Simulation summary

wurtzite-derived zinc antimony nitride (Cmc21, No. 36) by r2SCAN meta-GGA → density 6.32 g/cm³, energy above competing phases 64 meV/atom, cohesive energy 3.29 eV/atom
Ti2CrB2 (P4/mbm) by r2SCAN meta-GGA → density 5.23 g/cm³, energy above competing phases 42 meV/atom, cohesive energy 5.70 eV/atom, states at Fermi level 0.41 per eV per atom
TmCrO4 (I41/amd, No. 141) by r2SCAN+U → density 6.24 g/cm³, energy above competing phases -9 meV/atom
In2AlP3 (I-4m2) by r2SCAN meta-GGA → density 4.06 g/cm³, energy above competing phases 15 meV/atom, cohesive energy 3.58 eV/atom
La2IrO6 (P21/c, No. 14) by r2SCAN meta-GGA → density 7.13 g/cm³, energy above competing phases -38 meV/atom, cohesive energy 6.02 eV/atom
Li2SnSe3 (Cc, No. 9) by r2SCAN+rVV10 → density 4.05 g/cm³, energy above competing phases -7 meV/atom, cohesive energy 3.42 eV/atom; vs lab value: Li2SnSe3 (monoclinic): density 4.078 g/cm³ (single crystal, calculated from X-ray cell)
TiW4 (C2/m) by r2SCAN meta-GGA → density 16.40 g/cm³, energy above competing phases 28 meV/atom, cohesive energy 7.37 eV/atom, states at Fermi level 0.55 per eV per atom
LiPr4IrO8 (Cmmm, No. 65) by r2SCAN meta-GGA → density 7.38 g/cm³, energy above competing phases 20 meV/atom
BaPt (P63/mmc, No. 194) by GGA-PBEsol → density 9.44 g/cm³, energy above competing phases -34 meV/atom, states at Fermi level 0.24 per eV per atom
Sc5WRu6 (Cmmm, No. 65) by r2SCAN meta-GGA → density 8.79 g/cm³, energy above competing phases -14 meV/atom, cohesive energy 6.05 eV/atom, states at Fermi level 0.42 per eV per atom
Nd2PbO (I-42d) by HSE06 hybrid DFT → density 8.01 g/cm³, energy above competing phases 216 meV/atom
Ta2SnC (P63/mmc, No. 194) by r2SCAN meta-GGA → density 13.05 g/cm³, energy above competing phases 146 meV/atom, cohesive energy 7.07 eV/atom, states at Fermi level 0.36 per eV per atom
Li4Pd3Cu2 (P-1) by r2SCAN meta-GGA → density 6.64 g/cm³, energy above competing phases 19 meV/atom, cohesive energy 3.21 eV/atom, states at Fermi level 0.25 per eV per atom
B2 LuAu (Pm-3m, No. 221) by r2SCAN meta-GGA → density 14.36 g/cm³, energy above competing phases 17 meV/atom, cohesive energy 4.79 eV/atom, states at Fermi level 0.451 per eV per atom
Ho4GaS3 (Pm-3m, No. 221) by r2SCAN meta-GGA → density 7.93 g/cm³, energy above competing phases -4 meV/atom, states at Fermi level 0.23 per eV per atom
rock-salt HfN (Fm-3m) by r2SCAN meta-GGA → density 13.80 g/cm³, energy above competing phases 39 meV/atom, cohesive energy 7.45 eV/atom, states at Fermi level 0.30 per eV per atom; vs lab value: density 14 g/cm³ (theoretical density), cohesive energy 7.57 eV per atom (cubic, atomization energy from thermochemical data at 298 K)